| Compound | Symmetry | Functional | Result |
|---|---|---|---|
| B11 AgZr | - | phonons alone in r²SCAN, at 300 K | r2SCAN electron mean free path at 300 K, including any spin-orbit correction 8.7 nm; resistivity due to phonon scattering at 300 K, calculated with the r2SCAN functional and any correction for spin-orbit interaction 16.09 uOhm cm |
| AgSn2Th | I4/mmm | the Boltzmann equation for a metal (on r²SCAN's electron-phonon coupling, with PBEsol's spin-orbit correction) | r2SCAN electron mean free path at 300 K, including any spin-orbit correction 5.5 nm; resistivity due to phonon scattering at 300 K, calculated with the r2SCAN functional and any correction for spin-orbit interaction 41.48 uOhm cm; electrical resistivity of a square nanowire 8 nm wide at 300 K (r2SCAN, with any SOC correction) 57.4 uOhm cm; electron momentum relaxation time at 300 K (Drude model) 9.03 fs; ρ_max/ρ_min over directions (r2SCAN, SOC-corrected where applicable) 1.88; lowest principal value of ρe-ph at 300 K from r2SCAN with any correction for spin-orbit interaction 35.02 uOhm cm |
| CNbV2 | Cmcm | phonons alone in r²SCAN, at 300 K | r2SCAN electron mean free path at 300 K, including any spin-orbit correction 8.8 nm; resistivity due to phonon scattering at 300 K, calculated with the r2SCAN functional and any correction for spin-orbit interaction 16.11 uOhm cm |
| Y2ZnN | Cmcm | phonons alone in r²SCAN, at 300 K | r2SCAN electron mean free path at 300 K, including any spin-orbit correction 4.8 nm; resistivity due to phonon scattering at 300 K, calculated with the r2SCAN functional and any correction for spin-orbit interaction 56.49 uOhm cm |